formula  symmetry  theory  density of states within about 0.4 eV of the Fermi level [states/eV per atom]
monoclinic Ti2Ta2Ru2Co3Ni3  Cm  HSE06  0.779